First-principles data

We ran TM on Ti2CrGa2 (P4/mbm) and found that its density of states within about 0.4 eV of the Fermi level is 0.756 states/eV per atom, its spin polarisation near the Fermi level is -42.03 % and its largest spin moment on one atom is 2.172 μB.
When Nb2AlC MAX phase (P63/mmc) is calculated with revTPSS, the density of states within about 0.4 eV of the Fermi level is 0.371 states/eV per atom.
We ran r2SCAN on Ni7PdCu2Ag2 (P1, #1) and found that its density of states within about 0.4 eV of the Fermi level is 0.997 states/eV per atom, its spin polarisation near the Fermi level is -67.88 % and its largest spin moment on one atom is 0.690 μB.
When Sb_Sn in ordered Sn0.25Ge0.75 (I-42d, #122) (1 in every 8 substituted) is calculated with PBEsol, the density of states within about 0.4 eV of the Fermi level is 0.151 states/eV per atom.
We ran r2SCAN+SOC on neutral Pt_Nb in Nb6PtAl (Pm-3, #200) (32-atom supercell) and found that its density of states within about 0.4 eV of the Fermi level is 0.992 states/eV per atom.
When Zr_Ti (site 2 of 2) in Ti8GaC4 (I4/m, #87) (doped with 12.5% zirconium) is calculated with HSE06, the density of states within about 0.4 eV of the Fermi level is 0.404 states/eV per atom.
We ran rev-vdW-DF2 on L12 Ni3Ge (Pm-3m) and found that its density of states within about 0.4 eV of the Fermi level is 0.688 states/eV per atom.
When Br_Te (site 4 of 4) in a sheet of ZrTiSe2Te2 (1 in every 12 substituted) is calculated with PBEsol (remark: doubtful), the density of states within about 0.4 eV of the Fermi level is 0.436 states/eV per atom.
We ran HISS on YGa6 (P4/nbm, #125) and found that its density of states within about 0.4 eV of the Fermi level is 0.153 states/eV per atom.
When a neutral Pt-on-Te antisite in Ti6PtTe2 (P-62m) (27-atom cell) is calculated with PBEsol, the density of states within about 0.4 eV of the Fermi level is 0.977 states/eV per atom.
We ran r2SCAN on Zn substituting for Si in YSi2 (P6/mmm) (1 in 16) and found that its density of states within about 0.4 eV of the Fermi level is 0.468 states/eV per atom.
When Au substituting for Pt in L12 Fe3Pt (Pm-3m) (1 in 8) is calculated with BEEF-vdW, the density of states within about 0.4 eV of the Fermi level is 1.065 states/eV per atom, the spin polarisation near the Fermi level is -61.48 %, the net spin moment of the cell is 67.81 μB and the largest spin moment on one atom is 2.739 μB.
When neutral C_i in HfFeB4 (Cmmm, #65) (24-atom supercell) is calculated with r2SCAN, the density of states within about 0.4 eV of the Fermi level is 0.337 states/eV per atom.
We ran HSE06 on a neutral Se vacancy (site 3 of 4) in Ta2WSe4Te2 (P3m1) (36-atom cell) (remark: doubtful: the cells may differ in a second way, such as a distortion that only some of them made, so their differences needn't come from the stated change) and found that its density of states within about 0.4 eV of the Fermi level is 0.324 states/eV per atom.
When MoSi7C8 (P3m1, #156) is calculated with rMS-RPBEl, the density of states within about 0.4 eV of the Fermi level is 0.117 states/eV per atom.
We ran r2SCAN on Al_Co in WCo (P6_3/mmc, #194) (1 in every 18 substituted) and found that its density of states within about 0.4 eV of the Fermi level is 0.844 states/eV per atom.
When In_Al in Nb4AlC2 (Cmcm, #63) (1 in every 4 substituted) is calculated with HSE03, the density of states within about 0.4 eV of the Fermi level is 0.374 states/eV per atom.
When neutral Va_S (site 7 of 10) in TaMo4S10 (Cm, #8) (30-atom supercell) is calculated with rev-vdW-DF2, the density of states within about 0.4 eV of the Fermi level is 0.222 states/eV per atom.
We ran PBEsol on Cd_Ca in CaZnPtGe2 (I-4m2, #119) (1 in every 5 substituted) and found that its density of states within about 0.4 eV of the Fermi level is 0.337 states/eV per atom.
We ran SOGGA on neutral H_i in Ti3Co5 (Pbam, #55) (32-atom supercell) and found that its density of states within about 0.4 eV of the Fermi level is 0.949 states/eV per atom, its spin polarisation near the Fermi level is -17.33 %, its net spin moment of the cell is 5.633 μB and its largest spin moment on one atom is 0.728 μB.
We ran PBEsol on Mg2Zr4CN (P-3m1, #164) and found that its density of states within about 0.4 eV of the Fermi level is 0.690 states/eV per atom.
We ran r2SCAN on Au substituting for Ir in Sr2CaLaIr (P4/mmm) (1 in 6) and found that its density of states within about 0.4 eV of the Fermi level is 0.811 states/eV per atom.
We ran rMS-RPBEl on Cu_Si in Ni6SiSb (P4/mmm, #123) (1 in every 4 substituted) and found that its density of states within about 0.4 eV of the Fermi level is 0.750 states/eV per atom.
When In2Bi2S2SeTe3 (Imm2, #44) is calculated with SOGGA, the density of states within about 0.4 eV of the Fermi level is 0.462 states/eV per atom.
When LaPtGe2 (P2_1/m, #11) is calculated with PBEsol, the density of states within about 0.4 eV of the Fermi level is 0.391 states/eV per atom.
We ran PBEsol on Cd_Mg (site 2 of 2) in Mg4ScSe5 (I4/mmm, #139) (1 in every 20 substituted) and found that its density of states within about 0.4 eV of the Fermi level is 0.233 states/eV per atom.
When neutral Au_Al (site 2 of 3) in Sr2MgAu3Al4 (P-4m2, #115) (30-atom supercell) is calculated with r2SCAN+SOC, the density of states within about 0.4 eV of the Fermi level is 0.469 states/eV per atom.
When Sn_As in Pt5GaAs (P4/mmm, #123) (1 in every 4 substituted) is calculated with r2SCAN, the density of states within about 0.4 eV of the Fermi level is 0.288 states/eV per atom.
We ran r2SCAN on ZrPd5As (P4/mmm, #123) and found that its density of states within about 0.4 eV of the Fermi level is 0.354 states/eV per atom.
We ran PBEsol on neutral Va_Ir (site 1 of 3) in La2Ir4CuGa3 (P-4m2, #115) (30-atom supercell) and found that its density of states within about 0.4 eV of the Fermi level is 0.505 states/eV per atom.
When a neutral Se vacancy (next to 1 Cu and 3 Ti) in CuTi4InSe8 (I-4m2) (28-atom cell) is calculated with r2SCAN, the density of states within about 0.4 eV of the Fermi level is 0.334 states/eV per atom, the spin polarisation near the Fermi level is 81.63 %, the net spin moment of the cell is 7.911 μB and the largest spin moment on one atom is 0.926 μB.
We ran rMS-RPBEl on Sn substituting for In in Mg3Pd4In2 (P-3m1) (1 in 8) and found that its density of states within about 0.4 eV of the Fermi level is 0.367 states/eV per atom.